DFT results

| compound | space group | system | functional | remark | result |
|---|---|---|---|---|---|
| Ti2Mo2CN | I-4m2 | (100) surface, 6.4 Å film | r2SCAN | - | average DOS within approximately ±0.2 eV of the Fermi level 0.721 states/eV per atom |
| rhombohedral BeGeAs2 | R3m, rhombohedral | - | PW91 | - | average DOS within approximately ±0.2 eV of the Fermi level 0.050 states/eV per atom |
| Nb5CN4 | I4/m | (001) surface, 8.8 Å film | r2SCAN | - | average DOS within approximately ±0.2 eV of the Fermi level 0.475 states/eV per atom |
| tetragonal NaMnSb (sodium manganese antimonide) | P4/nmm, tetragonal | (100) facet, thickness t = 10.8 Å | LDA | not the ground state | average DOS within approximately ±0.2 eV of the Fermi level 0.780 states/eV per atom; spin polarization around the Fermi energy -15.83 %; largest single-site spin moment (m_max) 3.709 μ_B |
| pyrite-type nickel disulphide | Pa-3, cubic | (001) facet, thickness t = 11.0 Å | PBEsol | - | average DOS within approximately ±0.2 eV of the Fermi level 0.691 states/eV per atom |
| hexagonal HfMoN2 (hafnium molybdenum nitride) | P-6m2, hexagonal | (11-20) facet, thickness t = 8.9 Å | r2SCAN | - | average DOS within approximately ±0.2 eV of the Fermi level 0.581 states/eV per atom |
| orthorhombic TiAlAs (titanium aluminum arsenide) | Fdd2, orthorhombic | (010) facet, thickness t = 6.7 Å | r²SCAN+rVV10 | - | average DOS within approximately ±0.2 eV of the Fermi level 0.812 states/eV per atom |
| face-centered cubic palladium | - | - | PBE | - | average DOS within approximately ±0.2 eV of the Fermi level 2.267 states/eV per atom; Fermi velocity averaged over the Fermi surface 2.766 10⁵ m/s |
| cubic intermetallic Li2AgPd | Fm-3m, cubic | - | PW91 | - | average DOS within approximately ±0.2 eV of the Fermi level 0.223 states/eV per atom; Fermi velocity averaged over the Fermi surface 9.369 10⁵ m/s |
| tetragonal RuCoSi2 (ruthenium cobalt silicide) | P4/mmm, tetragonal | (110) facet, thickness t = 4.1 Å | PBE | - | average DOS within approximately ±0.2 eV of the Fermi level 0.756 states/eV per atom |
| Mn2Sb | P4/nmm | (100) surface, 9.7 Å film | PBEsol | not the ground state | average DOS within approximately ±0.2 eV of the Fermi level 1.172 states/eV per atom; spin polarization around the Fermi energy 8.52 %; largest single-site spin moment (m_max) 3.564 μ_B |
| In | I4/mmm | (001) surface, 9.1 Å film | PBEsol | doubtful | average DOS within approximately ±0.2 eV of the Fermi level 0.581 states/eV per atom |
| rhombohedral intermetallic CuFe | R-3m, rhombohedral | (11-20) facet, thickness t = 7.4 Å | PBEsol | - | average DOS within approximately ±0.2 eV of the Fermi level 0.854 states/eV per atom; spin polarization around the Fermi energy -51.91 %; largest single-site spin moment (m_max) 2.797 μ_B |
| FeB-type titanium monosilicide | Pnma, orthorhombic | - | optB88-vdW | - | average DOS within approximately ±0.2 eV of the Fermi level 0.303 states/eV per atom |
| orthorhombic Ba3LaAs2 (barium lanthanum arsenide) | Immm, orthorhombic | (100) facet, thickness t = 4.7 Å | PBEsol | - | average DOS within approximately ±0.2 eV of the Fermi level 1.538 states/eV per atom |
| orthorhombic ScVSi4 (scandium vanadium silicide) | F222, orthorhombic | (110) facet, thickness t = 4.1 Å | PBE | - | average DOS within approximately ±0.2 eV of the Fermi level 0.546 states/eV per atom |